{"formula": "WSSe", "sg": "R3m", "case": "under 3 GPa", "xc": "PBE+D3(BJ)", "cell parameter a [Å]": 3.195, "c lattice constant [Å]": 18.04, "theoretical density [g/cm3]": 9.208, "mean nearest-neighbour distance [Å]": 2.443, "shortest W–neighbor distance in the first coordination shell [Å]": 2.403, "distance from tungsten to the furthest atom in its first coordination sphere [Å]": 2.522}
{"formula": "MoRu2Al", "sg": "Fm-3m", "xc": "PBEsol", "theoretical density [g/cm3]": 9.742, "mean nearest-neighbour distance [Å]": 2.620, "cell parameter a [Å]": 6.052, "mean Mo-site bond distance (CN = 8) [Å]": 2.620}